First-principles data

zinc silicate-V (Imma), Ag_Zn (site 2 of 3), 1 in 8; BEEF-vdW; calculated electronic gap between occupied and empty levels: 0.156 eV
In8SSe3Te4 (P3m1); r²SCAN+D3(BJ); calculated electronic gap between occupied and empty levels: 0.187 eV
In7Se8V (P-6m2), close pair; HSE06+D3(BJ); calculated electronic gap between occupied and empty levels: 0.929 eV
AlAs2In2P (P3m1), V_P⁰ (next to 3 Al and 1 In), 48-atom cell; mBEEF (remark: doubtful: the moment doesn't fit the electron count, so bands are partly filled on this k-mesh); calculated electronic gap between occupied and empty levels: 0.000 eV
Ge7Se7SnTe (Pmm2), V_Se⁰ (site 1 of 5), 32-atom cell; DFT (r2SCAN); calculated electronic gap between occupied and empty levels: 0.000 eV
Cu2GeO4 (Fddd), Pd_Cu, 1 in 8; DFT-PBEsol; calculated electronic gap between occupied and empty levels: 0.000 eV
Al4O2PbTi11 (Pm), close pair; hybrid DFT (HSE06); calculated electronic gap between occupied and empty levels: 0.000 eV
Al7P4Sb3 (R3), V_Sb⁰, 42-atom cell; DD-r²SCANH; calculated electronic gap between occupied and empty levels: 0.919 eV; net spin magnetisation per cell: 1 μ_B; maximum spin magnetic moment on a single atom: 0.089 μ_B